| formula | case | functional | remark | solution energy (taking up rock-salt SrO and giving off rock-salt MgO) [eV per Sr] |
|---|---|---|---|---|
| a free-standing (100) film of 7 cation layers cut from rock salt (Fm-3m) MgO | 3×3 cell, bare, doped with 1 Sr for Mg per 79 Å² cell, dopants in the middle layers | one-shot HSE06 on r2SCAN+rVV10 orbitals and geometries | not checked against measurements | 2.877 |